First-principles data

1. clean NiSi(010) surface (indexed in Pnma with b as the shortest axis), surface Ni atom (bonded to 4 Si, and to Cl of the adsorbate; 0.2 Å above the adsorbate-free surface's top heavy atom; one of 2 alike) beside intact adsorbed SOCl2, adsorbed at an areal density of 0.89/nm²: PBEsol ΔSCF on r2SCAN+rVV10 geometries (remark: its lab check passed, but had no case like this; the thin slab distorts; the surface is metastable, as it has a lower form; its calibration, in a metal, may not carry over; at best metastable, as a reacted form is lower) binding energy of the Ni 2p3/2 photoemission line (zero at the Fermi level, calibrated using one measured line) 852.89 eV